First-principles data

DFT-r2SCAN predicts that Fe₇₀B₂₅Ni₅ glass (remark: a learned potential made the glass) has a harmonic specific heat at 500 K of 0.521 J/g·K and a harmonic specific heat at 600 K of 0.531 J/g·K.

DFT-r2SCAN predicts that Si₀.₈₂Zr₀.₁₈O₀.₄₉N glass (remark: a learned potential made the glass) has a static dielectric constant of 10.707.